DFT results

| formula | system | theory | remark | result |
|---|---|---|---|---|
| GaF<sub>3</sub>(01-12) with one added GaF<sub>3</sub> unit | reaction Ga* + 3 F* + 2 SiI4(g) → GaFI2(g) + 2 SiFI3(g) at the added Ga atom (originally bonded to 6 F), in-plane supercell area: 2.01 nm2 | r²SCAN+rVV10 | this method missed its lab check on which materials etch | energy change of the overall reaction per etched atom 0.65 eV |
| gas-phase abstraction NbH3Cp2 + CH3 → NbH2Cp2 + CH4 | - | ωB97M-V//ωB97X-D3(BJ) | this method missed its lab check on activation energies | ΔH‡(298 K) relative to separated reactants on the doublet surface 4.4 kJ mol⁻¹ |